Simulation summary

HSE06 on r²SCAN geometries gives GaAlAs2 (P-4m2) with Te on 6.25% of the As sites (1.4×10²¹ cm⁻³) (ordered alloy, periodic array of neutral dopants, at the undoped r2SCAN lattice, no spin-orbit coupling) (remark: this method missed its lab check) a rigid-band optical mass m*_opt along c of the undoped crystal at matched electron density of 0.390 m0 and an optical effective mass for E ⊥ c (pure host, rigid bands, equal electron count) of 0.341 m0.
HSE06 on r²SCAN geometries predicts that GaAlAs2:S (P-4m2, 6.25% of As sites, [S] = 1.4×10²¹ cm⁻³) (ordered alloy, periodic array of neutral dopants, at the undoped r2SCAN lattice, no spin-orbit coupling) (remark: this method missed its lab check) has a rigid-band optical mass m*_opt along c of the undoped crystal at matched electron density of 0.390 m0 and an optical effective mass for E ⊥ c (pure host, rigid bands, equal electron count) of 0.341 m0.
TASK on r²SCAN geometries predicts that Bi-doped Si3Ge (P-4m2, 0.521% of Si sites substituted, 1.9×10²⁰ cm⁻³) (ordered alloy, periodic array of neutral dopants, site beside 2 Si and 2 Ge, at the undoped r2SCAN lattice, site symmetry mm2, no spin-orbit coupling) (remark: the same calculation in HSE06 missed its lab check; another form is close in energy, and other methods may prefer it) has a rigid-band optical mass m*_opt along c of the undoped crystal at matched electron density of 0.290 m0 and an optical effective mass for E ⊥ c (pure host, rigid bands, equal electron count) of 0.611 m0.
TASK on r²SCAN geometries gives Be-doped InAlP2 (P-4m2, 3.12% of Al sites substituted, 3.4×10²⁰ cm⁻³) (ordered alloy, periodic array of neutral dopants, at the undoped r2SCAN lattice, no spin-orbit coupling) (remark: the same calculation in HSE06 missed its lab check) a m*_opt along c (rigid-band model of the undoped host at the same hole density) of 0.680 m0 and a rigid-band basal-plane (⊥ c) hole optical mass of the dopant-free host at the same carrier concentration of 0.540 m0.
TASK on r²SCAN geometries gives Si-doped GaAlAs2 (P-4m2, 6.25% of Ga sites substituted, 6.8×10²⁰ cm⁻³) (ordered alloy, periodic array of neutral dopants, at the undoped r2SCAN lattice, no spin-orbit coupling) (remark: the same calculation in HSE06 missed its lab check) a rigid-band optical mass m*_opt along c of the undoped crystal at matched electron density of 0.379 m0 and an optical effective mass for E ⊥ c (pure host, rigid bands, equal electron count) of 0.320 m0.
TASK on r²SCAN geometries predicts that wurtzite CdS (P6₃mc) containing 1.2×10²¹ cm⁻³ of Br on the S site (6.25% substitution) (periodic array of neutral dopants, at the undoped r2SCAN+rVV10 lattice, no spin-orbit coupling) (remark: the same calculation in HSE06 missed its lab check) has a rigid-band optical mass m*_opt along c of the undoped crystal at matched electron density of 0.495 m0 and an optical effective mass for E ⊥ c (pure host, rigid bands, equal electron count) of 0.549 m0.